Compound & Space group & Theory & Remark & Result \\
\hline
MgNbRuNi & F-43m & LDA & without LO-TO splitting & highest phonon wavenumber at q = 0 (without LO–TO splitting) 329 cm^-1 \\
Fe2As2O7 & C2/m & r2SCAN & doubtful: it relaxed to a cell whose proportions differ from the given one's by over 8% & volume per atom 12.1 Å³/atom \\